DFT results

| Formula | Symmetry | System | Functional | Remark | Result |
|---|---|---|---|---|---|
| Cs2TlGaCl3F3 | #160 | - | PBE | - | orientationally averaged effective hole mass (harmonic average) 1.063 m_e |
| Pb4HfZrTi2O12 | #107 | - | r2SCAN | - | orientationally averaged effective hole mass (harmonic average) 0.552 m_e; largest normal-mode wavenumber at the simulation cell's Brillouin-zone center 833.6 cm-1; alloy formation enthalpy from the P4mm parent compounds Pb2ZrTiO6 and Pb2HfTiO6 0.190 meV atom⁻¹ |
| Cu2WS2Se2 | Fmm2 | sheet, 2 layers | PBE+D3(BJ) | - | orientationally averaged effective hole mass (harmonic average) 0.595 m_e |
| ordered Sr0.5Ca0.5H2 | #26 | - | PBEsol | - | orientationally averaged effective hole mass (harmonic average) 2.825 m_e; Hill shear modulus 29.98 GPa; E_Hill 73.73 GPa; ν_VRH 0.230; longitudinal sound speed in the polycrystalline material 5.480 km s⁻¹ |
| KLuF4 | R-3m | - | PBEsol | doubtful | orientationally averaged effective hole mass (harmonic average) 5.418 m_e |
| ordered In0.75Ga0.25Se | #6 | - | PBE+D3(BJ) | - | orientationally averaged effective hole mass (harmonic average) 0.106 m_e |
| CdInGaS4 | #40 | - | r²SCAN+D3(BJ) | - | orientationally averaged effective hole mass (harmonic average) 0.720 m_e |
| SnGe2SiO8 | #5 | - | PBEsol | - | orientationally averaged effective hole mass (harmonic average) 3.484 m_e |
| MgCd3ZnTe5 | #160 | - | PBEsol | - | orientationally averaged effective hole mass (harmonic average) 0.193 m_e; Hill shear modulus 14.59 GPa; E_Hill 39.19 GPa; elastic constant C11 64.26 GPa; elastic constant C12 31.30 GPa |
| Zr2GeSi3N8 | #6 | - | PBEsol | doubtful | orientationally averaged effective hole mass (harmonic average) 1.480 m_e |
| BaPbSSe | #160 | - | PBEsol | - | orientationally averaged effective hole mass (harmonic average) 0.428 m_e |
| HfSSe | P2/m | sheet, 2 layers | rev-vdW-DF2 | - | orientationally averaged effective hole mass (harmonic average) 0.185 m_e |
| In2Ga3AlN6 | #8 | - | PBEsol | - | orientationally averaged effective hole mass (harmonic average) 0.368 m_e |
| Bi4Sb4S6Te3Se3 | Pm | - | PBE+D3(BJ) | doubtful: the gap is so narrow that the bands may be inverted | orientationally averaged effective hole mass (harmonic average) 0.819 m_e |
| Hg3BiSbS2Cl8 | #8 | - | r²SCAN+D3(BJ) | - | orientationally averaged effective hole mass (harmonic average) 2.979 m_e; Hill shear modulus 11.30 GPa; E_Hill 29.95 GPa; alloy formation enthalpy from the C2/m parent compounds Hg3Bi2S2Cl8 and Hg3Sb2S2Cl8 0.442 meV atom⁻¹; ν_VRH 0.325; longitudinal sound speed in the polycrystalline material 2.861 km s⁻¹ |
| BiSbI6 | #149 | - | LDA | - | orientationally averaged effective hole mass (harmonic average) 0.962 m_e; Hill shear modulus 8.64 GPa; E_Hill 22.32 GPa; elastic constant C11 33.58 GPa; elastic constant C12 12.20 GPa |
| ScGaYAlN4 | #6 | - | LDA | doubtful | orientationally averaged effective hole mass (harmonic average) 1.147 m_e |
| YScAl2N4 | #47 | - | PBE | - | orientationally averaged effective hole mass (harmonic average) 0.360 m_e |
| Sr6N2BiSb | #225 | - | PBEsol | doubtful: the gap is so narrow that the bands may be inverted | orientationally averaged effective hole mass (harmonic average) 0.148 m_e |
| ordered Mo0.75W0.25Se3 | #75 | - | GFN1-xTB (tight binding) | - | orientationally averaged effective hole mass (harmonic average) 0.710 m_e; Hill shear modulus 11.10 GPa; E_Hill 30.37 GPa; largest normal-mode wavenumber at the simulation cell's Brillouin-zone center 399.4 cm-1; ν_VRH 0.369 |
| BaSrZrSnO6 | Pmmm | - | PBEsol | doubtful | orientationally averaged effective hole mass (harmonic average) 1.145 m_e |
| Cd4Te3S | P-43m | - | RPBE+D3 | - | orientationally averaged effective hole mass (harmonic average) 0.183 m_e; alloy formation enthalpy from the F-43m parent compounds CdTe and CdS 23.72 meV atom⁻¹ |
| Be2LaScO5 | #9 | - | LDA | - | orientationally averaged effective hole mass (harmonic average) 1.237 m_e |
| Cd4SnSiO8 | #12 | - | PBEsol | doubtful | orientationally averaged effective hole mass (harmonic average) 1.646 m_e |